Within r2SCAN + spin-orbit coupling, Ta₂AlC MAX phase [P6₃/mmc] (remark: not checked against measurements) is found to have a λ_ep of 0.395, a transport electron-phonon coupling constant λ_tr along a of 0.440, a λ_tr along the c axis of 0.419 and an ω_log of 20.8 meV. LiPt₇ [Fm3̄m] was studied in DFT (PBEsol) (remark: not checked against measurements), where its λ_ep equals 0.406, its electron–phonon transport coupling parameter equals 0.409 and its ω_log equals 12.8 meV. auricupride (Cu₃Au) was studied in RPBE (remark: not checked against measurements), where its λ_ep equals 0.157, its electron–phonon transport coupling parameter equals 0.158 and its ω_log equals 12.9 meV. When it is measured, the electron–phonon coupling constant is 0.13 (ordered, 4.2 K, ordered (annealed) alloy, point-contact lambda derived from spectra, point-contact spectroscopy). B2 ruthenium monosilicide was studied in r2SCAN + spin-orbit coupling (remark: not checked against measurements), where its λ_ep equals 0.149, its electron–phonon transport coupling parameter equals 0.148 and its ω_log equals 19.6 meV. ScNi [Pm-3m] was studied in RPBE (remark: not checked against measurements), where its λ_ep equals 0.248, its electron–phonon transport coupling parameter equals 0.289 and its ω_log equals 14.8 meV. Within DFT (r2SCAN), L12 zirconium trialuminide (remark: not checked against measurements) is found to have a λ_ep of 0.401, an electron–phonon transport coupling parameter of 0.445 and an ω_log of 24.5 meV. β′-AgZn [Pm3̄m] was studied in DFT (r2SCAN) (remark: not checked against measurements), where its λ_ep equals 0.401, its electron–phonon transport coupling parameter equals 0.434 and its ω_log equals 9.04 meV. Ti₂AlC MAX phase [P6₃/mmc] was studied in DFT (PBEsol) (remark: not checked against measurements), where its λ_ep equals 0.151, its transport electron-phonon coupling constant λ_tr along a equals 0.170, its λ_tr along the c axis equals 0.156 and its ω_log equals 34.9 meV. Within DFT (PBEsol), PtIn₂ [Fm3̄m] (remark: not checked against measurements) is found to have a λ_ep of 0.320, an electron–phonon transport coupling parameter of 0.295 and an ω_log of 10.2 meV. SrAg₂Si₂ [I4/mmm] was studied in DFT (r2SCAN) (remark: not checked against measurements), where its λ_ep equals 0.258, its transport electron-phonon coupling constant λ_tr along a equals 0.273, its λ_tr along the c axis equals 0.250 and its ω_log equals 18.4 meV. Within DFT (PBEsol), CaF2-type nickel disilicide (remark: not checked against measurements) is found to have a λ_ep of 0.269, an electron–phonon transport coupling parameter of 0.312 and an ω_log of 19.1 meV. Within r2SCAN + spin-orbit coupling, breithauptite (nickel antimonide) [P6₃/mmc] (remark: not checked against measurements) is found to have a λ_ep of 0.283, a transport electron-phonon coupling constant λ_tr along a of 0.305, a λ_tr along the c axis of 0.345 and an ω_log of 14.5 meV. SrCu2Si2 [I4/mmm] was studied in DFT (r2SCAN) (remark: not checked against measurements), where its λ_ep equals 0.297, its transport electron-phonon coupling constant λ_tr along a equals 0.318, its λ_tr along the c axis equals 0.301 and its ω_log equals 20.3 meV. Ti₃AlC₂ (titanium aluminum carbide 312) [P6₃/mmc] was studied in RPBE (remark: not checked against measurements), where its λ_ep equals 0.193, its transport electron-phonon coupling constant λ_tr along a equals 0.203, its λ_tr along the c axis equals 0.198 and its ω_log equals 35.3 meV. Within r2SCAN + spin-orbit coupling, LiPd [P6̄m2] (remark: not checked against measurements) is found to have a λ_ep of 0.113, a transport electron-phonon coupling constant λ_tr along a of 0.0990, a λ_tr along the c axis of 0.105 and an ω_log of 16.5 meV. CaNiN (calcium nickel nitride) [P4₂/mmc] was studied in RPBE (remark: not checked against measurements), where its λ_ep equals 0.0686, its transport electron-phonon coupling constant λ_tr along a equals 0.0688, its λ_tr along the c axis equals 0.0791 and its ω_log equals 29.7 meV. rock-salt tantalum monocarbide was studied in DFT (PBEsol) (remark: not checked against measurements; the phonons aren't converged), where its λ_ep equals 0.784, its electron–phonon transport coupling parameter equals 1.05 and its ω_log equals 22.1 meV. As measured, it has an electron–phonon coupling constant of 0.62. CaRh₂Ge₂ [I4/mmm] was studied in RPBE (remark: not checked against measurements), where its λ_ep equals 0.215, its transport electron-phonon coupling constant λ_tr along a equals 0.222, its λ_tr along the c axis equals 0.222 and its ω_log equals 16.0 meV. Within r2SCAN + spin-orbit coupling, Heusler Cu₂HfAl [Fm3̄m] (remark: not checked against measurements) is found to have a λ_ep of 0.337, an electron–phonon transport coupling parameter of 0.391 and an ω_log of 12.1 meV. Within RPBE, Pt₂CuIn [P4/mmm] (remark: not checked against measurements) is found to have a λ_ep of 0.168, a transport electron-phonon coupling constant λ_tr along a of 0.178, a λ_tr along the c axis of 0.188 and an ω_log of 10.1 meV. C40 tantalum disilicide [P6₂22] was studied in DFT (r2SCAN) (remark: not checked against measurements), where its λ_ep equals 0.391, its transport electron-phonon coupling constant λ_tr along a equals 0.395, its λ_tr along the c axis equals 0.343 and its ω_log equals 23.1 meV. Within DFT (r2SCAN), Re₂C [P6₃/mmc] (remark: not checked against measurements) is found to have a λ_ep of 0.260, a transport electron-phonon coupling constant λ_tr along a of 0.294, a λ_tr along the c axis of 0.298 and an ω_log of 30.8 meV. Within r2SCAN + spin-orbit coupling, D022 TaPd₃ [I4/mmm] (remark: not checked against measurements) is found to have a λ_ep of 0.184, a transport electron-phonon coupling constant λ_tr along a of 0.190, a λ_tr along the c axis of 0.186 and an ω_log of 15.3 meV. purple plague (AuAl₂) was studied in DFT (PBEsol) (remark: not checked against measurements), where its λ_ep equals 0.332, its electron–phonon transport coupling parameter equals 0.309 and its ω_log equals 18.3 meV.